Calculated properties

orthorhombic AgAuCa2Cu2Si4 in No. 21 was studied in DFT-r2SCAN, where its density equals 5.915 g/cc, its mean nearest-neighbour (NN) spacing equals 2.555 Å, its unit-cell edge length a equals 5.880 Å, its b-axis length equals 10.15 Å, its lattice parameter c equals 5.876 Å and its mean interatomic distance between silver and its 4 nearest neighbouring atoms equals 2.505 Å.